Calculated properties

crystal, symmetry, case, theory, remark, result
C₄H₄O₂, P1̄, at 2 GPa, r2SCAN+D3(BJ), without LO-TO splitting, ω_max(Γ) 3136 cm⁻¹
layered perovskite MoSr₂O₄, I4/mmm, -, DFT-PBEsol, -, average volume per atom 13.8 Å³/atom
Al₂YInN₄, P3m1, -1.5% biaxial strain in the (0001) plane, evGW@r2SCAN, -, calculated smallest valence-to-conduction band gap at the same k-point 2.645 eV
ZnIrBa₂S₆, Fm3̄m, -, DFT-PBEsol, without LO-TO splitting, ω_max(Γ) 414 cm⁻¹
BiAlCa₂O₆, I4/m, -, WC, doubtful, orientationally averaged effective hole mass (harmonic average) 1.825 m0
CuC2N3, Cmcm, +1% uniaxial strain along [001], HSE06+D3, -, first-shell Cu bond distance (max.) 1.810 Å
Zn₅SeTe₄, Cm, +2% uniaxial strain along [001], CHGNet 0.3.0 (machine-learned potential), -, strain energy 1.110 meV per atom; tension-positive uniaxial stress 0.633 GPa
MoZr₄N₅, R3̄m, -, DFT-PBEsol, -, E_form -1.63 eV atom⁻¹